DFT (r2SCAN) gives YVB4 (Pbam) a formation enthalpy of -0.77 eV per atom.
DFT (r2SCAN) gives Sc2Ir3Ge (R-3m) a DOS at the Fermi level (SOC included) of 0.65 per eV per atom.
DFT (r2SCAN) predicts that Rb2Co2PdS4 (C2/m) has an average electron effective mass of 2.00 m0.
DFT (r2SCAN) gives LaAu10Al2 (Fmmm) a plasma frequency ωp of 4.52 eV, a vF,rms of 6.41 ×10⁵ m/s, a ρ0 × λ of 16.9 ×10⁻¹⁶ Ω m², a lowest free-carrier plasma energy of 3.85 eV, a maximum plasma energy ħω_p of 4.84 eV and a ρλ product along the best axis of 15.3 ×10⁻¹⁶ Ω m².